Computed values

Crystal  Case  Theory  Remark  Shortest bond length O-Ti [Å]  Longest bond length O-Ti [Å]  Bond length O-Mo (to the adsorbate) [Å]
bare (101) surface of anatase TiO2  surface O atom (bonded to 2 Ti, and to Mo of the adsorbate; 0.1 Å above the adsorbate-free surface's top heavy atom) beside the adsorbed product of the step MoO2Cl* → MoO2* + Cl* (earlier: MoO2Cl2 dissociates at its bond to Cl), θ = 0.86 nm⁻²  r²SCAN+rVV10  the product may have lower forms  2.03  2.14  1.87